DFT results

Compound & Symmetry & System & Functional & Remark & Lowest optical phonon at the zone centre (negative if imaginary) [cm⁻¹] \\
\hline
Fe2PtNi & P2/m & - & MACE-MPA-0 (machine-learned potential) & - & 77.34 \\
sinoite (disilicon dinitride oxide) & - & +2% strain along [100], no Poisson relaxation & PET-MAD-S 1.6+D3(BJ) (machine-learned potential) & - & 184.2 \\
Mg$_2$CdZnO$_4$ & P3m1 & - & MACE-MPA-0 (machine-learned potential) & - & 53.53 \\
HfVN$_2$ & P4/mmm & - & PBE & not the ground state & 139.5 \\